We ran PBE0-D3(BJ)//ωB97X-D3(BJ) on the gas-phase dissociative ionization e⁻ + Hdmae → CH2NMe2⁺ + CH2OH + 2 e⁻ (parent molecule: 2-dimethylaminoethanol) and found that its thermochemical threshold at 0 K is 8.84 eV.

We ran transition-state theory with Eckart tunneling on ωB97M-V//ωB97X-D3(BJ) (ωB97X-V for some structures) on the gas-phase formation of WF5I and AlFI2 from WF6 and AlI3 via ligand exchange (remark: not checked against measurements; part of the path wasn't followed, so the barrier may be higher) and found that its common logarithm of the limiting high-pressure reaction probability per collision at 100 °C is -8.8, its common logarithm of the limiting high-pressure reaction probability per collision at 200 °C is -7.9, its common logarithm of the limiting high-pressure reaction probability per collision at 300 °C is -7.4 and its common logarithm of the limiting high-pressure reaction probability per collision at 400 °C is -7.0.

We ran RPBE on a S_Co substitutional defect at the Σ5 (310)[001] symmetric tilt GB in CoSi2 (fluorite) (A = 0.89 nm² per solute) (remark: not checked against measurements; a lower, rearranged form isn't counted; the host has moments that may be an artifact; the fracture surfaces are metastable) and found that its Rice-Wang change in cleavage work per impurity atom (negative when embrittling), impurity left in place on cleavage is -2.98 eV.

When the reaction RhF5* + AlH3F* → RhHF5* + AlH2F* on Rh(111) is calculated with harmonic transition-state theory on RPBE//rev-vdW-DF2 (remark: a much lower path may exist; only an estimate, as no saddle converged; further bonds break past the saddle), the log10 k_fwd (s⁻¹ per site, unit coverages) at 200 °C is -9.8, the log10 k_fwd (s⁻¹ per site, unit coverages) at 300 °C is -5.8 and the log10 k_fwd (s⁻¹ per site, unit coverages) at 400 °C is -3.0.